AlTaO<sub>4</sub> (aluminum tantalate) (No. 30) / PBEsol / formation energy per atom: -2.96 eV atom⁻¹